Computed values

We ran optB88-vdW on AuAgCs2Cl6 (I4/mmm, tetragonal) (+2.4% [001] uniaxial strain, lateral dimensions fixed) and found that its hole mass (harmonic mean over directions) is 0.369 m_e.